Computed values

With r2SCAN, we obtain for AuCu2Sn [Pmmn, No. 59] (sheared by +3.38% between the [001] and [010] axes) a mean NN distance of 2.690 Å, a shortest bond length from Sn to its first coordination sphere of 2.746 Å and a d_max from Sn to its first coordination shell of 3.009 Å.

Calculations on Ga2AlN3 [Imm2, No. 44] ([010] axis strained by +2%, remaining dimensions unchanged) with r2SCAN yield a mean NN distance of 1.919 Å, a shortest bond length from Al to its first coordination sphere of 1.901 Å and a d_max from Al to its first coordination shell of 1.903 Å.

Calculations on InGaAl2N4 [P3m1, No. 156] ([0001] axis strained by +3%, remaining dimensions unchanged) with PBE yield a mean NN distance of 1.968 Å, a shortest bond length from Ga to its first coordination sphere of 2.003 Å and a d_max from Ga to its first coordination shell of 2.012 Å.

Calculations on BaSrRu2O6 [P4/mmm, No. 123] (-1.5% biaxial strain parallel to (100), zero out-of-plane strain) with PBEsol yield a mean NN distance of 2.106 Å, a shortest bond length from Sr to its first coordination sphere of 2.692 Å and a d_max from Sr to its first coordination shell of 2.775 Å.

Calculations on MgLa [Pm-3m] (on the lattice of MgY) with PBEsol yield a mean NN distance of 3.255 Å and an average La-site bond length (8 nearest neighbors) of 3.255 Å.

Calculations on Ta2Nb2CN3 [Cm, No. 8] ([100] axis strained by +3%, remaining dimensions unchanged) with r2SCAN yield a mean NN distance of 2.178 Å, a shortest bond length from N to its first coordination sphere of 2.210 Å and a d_max from N to its first coordination shell of 2.374 Å.

Calculations on SrSnF4 [P21, No. 4] with PBE (remark: doubtful) yield a mean NN distance of 2.284 Å.

With PBEsol, we obtain for a 2D slab of ZrTi3Te4P2 (+4.5% in-plane biaxial strain) a mean NN distance of 2.638 Å, a vertical distance between the top and bottom atoms of 6.190 Å, a shortest bond length from Ti to its first coordination sphere of 2.490 Å and a d_max from Ti to its first coordination shell of 2.824 Å.

Calculations on Ba2HfReO6 [P4/mmm] (+2.25% shear strain between [110] and [001]) with PBE yield a mean NN distance of 2.219 Å, a shortest bond length from O to its first coordination sphere of 2.053 Å and a d_max from O to its first coordination shell of 2.122 Å.

With PBEsol, we obtain for Sn7Si [Cm, No. 8] (+1.5% biaxial strain parallel to (001), zero out-of-plane strain) a mean NN distance of 2.743 Å, a shortest bond length from Si to its first coordination sphere of 2.661 Å and a d_max from Si to its first coordination shell of 2.711 Å.

Calculations on B2NAs [P3m1] (on the lattice of B2NP) with rev-vdW-DF2 yield a mean NN distance of 1.870 Å and an avg. 1NN shell distance (As site) of 2.316 Å.

With PBEsol, we obtain for SrAg2As2 [P4/nmm, No. 129] (lattice parameters set to SrPt2As2 values) a mean NN distance of 2.654 Å and an avg. 1NN shell distance (Ag site) of 2.545 Å.

Calculations on Y2ScGaAlN5 [Cm, No. 8] ([100] axis strained by +1.5%, remaining dimensions unchanged) with PBEsol yield a mean NN distance of 2.111 Å, a shortest bond length from Ga to its first coordination sphere of 1.968 Å and a d_max from Ga to its first coordination shell of 2.222 Å.

Calculations on PbCd2SSe2 [P-3m1] (+3.6% biaxial strain in the (0001) plane, other dimensions held) with PBE yield a mean NN distance of 2.942 Å, a shortest bond length from S to its first coordination sphere of 2.891 Å and a d_max from S to its first coordination shell of 2.891 Å.

With LDA, we obtain for indium monoarsenide (sheared by +1.8% between the [001] and [110] axes) a mean NN distance of 2.604 Å, a shortest bond length from As to its first coordination sphere of 2.604 Å and a d_max from As to its first coordination shell of 2.616 Å.

With LDA, we obtain for sodium monoxide [Pn-3m, No. 224] (lattice parameters set to Ag2O values) a mean NN distance of 2.009 Å and an average Na-site bond length (2 nearest neighbors) of 2.009 Å.